{"compound": "Dy6PtCl10", "space_group": "P-1, #2", "method": "r2SCAN+rVV10", "volume per atom [Å³/atom]": 27.1}
{"compound": "chromic phosphate (CrPO4)", "space_group": "C2/m, #12", "method": "HSE06", "computed smallest direct gap [eV]": 4.21}
{"compound": "Ge4Te3Se4", "space_group": "P-1, #2", "system": "elements: metals", "method": "r2SCAN+rVV10", "lowest energy change on exchanging the positions of two dissimilar atoms [eV]": 1.72}
{"compound": "Ta4Ga2C", "space_group": "Pbam", "method": "r2SCAN", "shear elastic modulus [GPa]": 119, "Young's modulus E [GPa]": 299}
{"compound": "Ta7Ru16Al9", "space_group": "P4/mmm, #123", "method": "r2SCAN", "shear elastic modulus [GPa]": 137, "Young's modulus E [GPa]": 349}
{"compound": "Re3TcC2", "space_group": "Pmc2_1, #26", "method": "r2SCAN", "net magnetization [Bohr magnetons per atom]": 0.00}
{"compound": "B2AsP", "space_group": "P-4m2", "method": "HSE06", "computed E_gap [eV]": 1.79}
{"compound": "Cd2NbSbO7", "space_group": "Imma, #74", "method": "HSE06", "computed smallest direct gap [eV]": 3.37}